DFT results

rock-salt MgSe (space group Fm-3m) / DFT (r2SCAN) / energy per atom referenced to the NiAs-type structure -11.44 meV atom⁻¹